Calculated properties

HSE06 gives orthorhombic Cs3Au2Br (Immm) a calculated energy gap of 3.13 eV.